Formula  Space group  Functional  Minimum Ca–Pd interatomic distance [Å]  Minimum Sr–Pd interatomic distance [Å]
rhombohedral Pd₆Ca₈Sr  R3̄, rhombohedral  r2SCAN  2.99  3.11